Calculated properties

| formula | system | theory | remark | energy relative to AbA BaaB stacking [meV per unit cell] | vertical separation between the closest atomic planes of neighboring layers [Å] | dipole potential step (upper vacuum relative to lower vacuum) [mV] |
|---|---|---|---|---|---|---|
| antiparallel bilayer of GaSe-type AlS on H-MoTe2 with its upper layer shifted 7/12 of the cell's long diagonal from AbA AccA stacking | sites lettered from the bottom, anions in capitals, strained to a common lattice, AbA BaaB is at 1/3 | r2SCAN+rVV10 | not checked against measurements | 17.73 | 3.558 | 88.5 |
| a bilayer of GaSe-type Ga2SSe (Se-Ga-Ga-S from the bottom) on H-MoTe2 midway between AbA BaaB and AbA CbbC stacking | sites lettered from the bottom, anions in capitals, strained to a common lattice | LDA | not checked against measurements | 27.57 | 3.399 | -177.8 |
| antiparallel bilayer of GaS on H-MoTe2 with its upper layer shifted 5/12 of the cell's long diagonal from AbA AccA stacking | sites lettered from the bottom, anions in capitals, strained to a common lattice, AbA BaaB is at 1/3 | r2SCAN+rVV10 | not checked against measurements | 9.29 | 3.474 | 28.2 |